Formula; Space group; Case; Functional; Remark; Result
Pd4Cu; I4/mmm, No. 139; -; r2SCAN; -; "unit-cell parameter a 2.748 Å; c-axis lattice parameter 18.87 Å"
ScCo6Ge4Si2; P6/mmm, No. 191; -; PET-OMat-S (machine-learned potential); -; "G_VRH 95.57 GPa; E_Hill 241.3 GPa; C11 285.9 GPa; C12 91.20 GPa; C13 93.76 GPa; C33 413.0 GPa"
Hg2Zn3Se3Te2; Cm, No. 8; -; N12-SX; -; calculated bandgap 0.78 eV
InGa4AlAs6; Pm; neutral In vacancy, 48-atom cell; r²SCAN+D3(BJ); -; "calculated width of the largest electronic gap close to E_F 0.717 eV; calculated HOMO-LUMO gap 0.000 eV"
CaRhAl5; P4/mmm, No. 123; -; WC; -; electronic density of states near the Fermi level (within about 0.4 eV) 0.352 states/eV per atom
V3Al2C; P4132, No. 213; substitutional N impurity at the C site, 1 out of 4; optB86b-vdW; -; electronic density of states near the Fermi level (within about 0.4 eV) 0.556 states/eV per atom
Y2Sc2AlN5; C2/m, No. 12; (100)-oriented surface, 18.8 Å slab; r2SCAN; -; surface energy γ 3.00 J m-2
LaIr2In2; I4/mmm, No. 139; -; HSEsol+SOC; -; electronic density of states near the Fermi level (within about 0.2 eV) 0.516 states/eV per atom
PdAu4In; -; slab cut parallel to the (100) plane, ca. 9 Å thick, in the ordered crystal's own setting, outermost Au sites occupied by Cu; HSE06; doubtful; electronic density of states near the Fermi level (within about 0.2 eV) 0.354 states/eV per atom
RuNi2Cu; P-6m2; (11-20) surface, 3.8 Å film; HSE06; -; magnetization M 0.87 μB per atom
lanthanum zirconium oxide; Fd-3m, No. 227; substitutional Se impurity at the O site (next to 4 La), 1 out of 28; r2SCAN; -; "unit-cell parameter a 11.00 Å; average distance from the dopant site to its 4 nearest neighbors 2.711 Å; ΔV_atom/V_atom 5.351 %"
Ti5O; C2/c, No. 15; neutral interstitial O, 36 atoms per supercell; r²SCAN+D3(BJ)-ATM; -; electronic density of states near the Fermi level (within about 0.4 eV) 0.725 states/eV per atom
Fe3Al2Si3; P-1, No. 2; substitutional Co impurity at the Al site (15-fold site), 1 out of 8; r2SCAN; -; "total spin moment m_s of the cell 4 Bohr magnetons; max. atomic spin moment m_s 2.083 Bohr magnetons"
Ta2WMo5N8; P3m1, No. 156; -; PET-MAD-S 1.6 (machine-learned potential); -; "G_VRH 165.1 GPa; E_Hill 410.9 GPa; C11 458.4 GPa; C12 177.4 GPa; C13 144.7 GPa; C33 565.3 GPa"
Sr2NiCu3Si2; P3m1; neutral B interstitial, 32-atom cell; HSE06; -; electronic density of states near the Fermi level (within about 0.4 eV) 0.274 states/eV per atom
Pd3PtCu2Al2; Fmm2; -; HSE06; -; mean atomic volume 13.7 Å³/atom